Calculated properties

The Na_{Au} defect in bcc gold (sublattice concentration 1/32) was studied in r²SCAN, where its DOS within ~0.4 eV of E_F equals 0.265 states/eV per atom. Within HSEsol, the v_{Ti} (q = 0) defect (site 2 of 2) in Hf3Zr3Ti2N8 (Cm) (48-atom simulation cell) is found to have a DOS within ~0.4 eV of E_F of 0.253 states/eV per atom. A sheet of Li2H6PtO6 (P-3) (layer number N = 1) was studied in DFT-LDA, where its computed lowest direct band-gap energy E_dir equals 3.013 eV. Ca2RuIrSn4 (Pm) was studied in optB88-vdW, where its DOS within ~0.4 eV of E_F equals 0.485 states/eV per atom. Within r2SCAN+SOC, the (110) facet of Pd3CuIn2 (P4/mmm) (film 4.6 angstroms in thickness) (remark: doubtful) is found to have an E_vac − E_F of 4.5 eV. Within HSE, the Ar_{i} (q = 0) defect in ScHfSb (P4/nmm) (supercell size: 24 atoms, reference: pure elements) (remark: doubtful: it includes the strain energy of another functional's geometry) is found to have a ΔE_f of 5.5 eV. Within MACE-MPA-0 (machine-learned potential), CoPt2Ni (R-3m) is found to have an E_form of 0.0 eV/atom. Within r²SCAN, the Cu_{Pd} defect in half-Heusler DyPdBi (sublattice concentration 1/8) is found to have a spin polarization near E_F of -89.60 %. Within PET-MAD-S 1.6 (machine-learned potential), the Ga_{Cd} defect in MgCdHg2Se4 (I-42m) (sublattice concentration 1/4) is found to have a ΔE_sub of 0.2 eV. Within r²SCAN, the (001) facet of TaNi (P4/nmm) (film 5.8 angstroms in thickness) is found to have a γ_surf of 3.7 J/m2. A (101) film of NiCuIn4 (approx. thickness: 7 Å, orientation: {111} (parent cubic basis), substitution: Au for outermost In) was studied in HISS, where its computed VBM–CBM gap equals 0.0 eV. Within r2SCAN+rVV10, the v_{Cd} (q = 0) defect (site 3 of 3) in Cd3ZnSe3Te (Pmm2) (32-atom simulation cell) is found to have a computed largest E_g near the Fermi energy of 1.107 eV and a computed gap between the highest occupied and lowest unoccupied levels of 0.000 eV. Within HSE, the v_{Hf} (q = 0) defect (site 3 of 3) in Hf3Zr4TiN8 (Cm) (48-atom simulation cell) is found to have a DOS within ~0.4 eV of E_F of 0.248 states/eV per atom. The (11-20) surface of Ga2Al2N3P (R3m) (6.5 Å film) was studied in HISS, where its computed lowest direct band-gap energy E_dir equals 2.417 eV. The v_{Ga} (q = 0) defect (site 6 of 8) in ordered GaAs0.375Sb0.625 (P1) (32-atom simulation cell) was studied in r²SCAN, where its mean radial shift ⟨Δr⟩ of the defect's first neighbours (negative if inward) equals -0.204 Å and its largest displacement magnitude among host-lattice atoms equals 0.281 Å. Ta7Mo (Pmmm) was studied in GGA-PBEsol, where its DOS within ~0.4 eV of E_F equals 1.150 states/eV per atom. The C_{Se} defect in bismuth oxyselenide (I4/mmm) (sublattice concentration 1/5) was studied in HISS, where its computed largest E_g near the Fermi energy equals 1.653 eV and its computed gap between the highest occupied and lowest unoccupied levels equals 1.653 eV. The v_{O} (q = 0) defect (next to 1 Rh and 2 Ta) in RhTaO4 (P2/c) (supercell size: 48 atoms, reference: pure elements) was studied in r²SCAN, where its ΔE_f equals 4.9 eV. The (010) facet of HgZn2O3 (Fdd2) (film 10.2 angstroms in thickness) was studied in BEEF-vdW, where its VBM depth below vacuum equals 5.9 eV. Within r2SCAN50, BaGeN2 (I-42d) is found to have a median energy of optical transitions of 11.00 eV. Within MACE-MPA-0 (machine-learned potential), Li4NpO5 (I4/m) is found to have a V/N of 10 Å^3/atom. Within PBE0, Ga substituting for Fe (site 1 of 2) in Cs7Fe4F15 (P21/c) (1 in 8) (remark: doubtful) is found to have a computed largest E_g near the Fermi energy of 1.962 eV. Within r²SCAN, the Pt_{V} defect in magnesium orthovanadate (Cmce) (sublattice concentration 1/4) is found to have a ΔE_sub of 10.9 eV. La2C2N4ClF (Pm) was studied in GGA-PBEsol, where its Voigt–Reuss–Hill shear modulus equals 34.61 GPa, its Hill Young's modulus E_H equals 90.70 GPa, its frequency of the highest optical mode at Γ in the computed cell equals 2095 1/cm, its Poisson's ratio ν_H in the Hill approximation equals 0.310, its longitudinal wave velocity of the polycrystalline aggregate equals 5.231 km/s and its v_t (polycrystal) equals 2.744 km/s.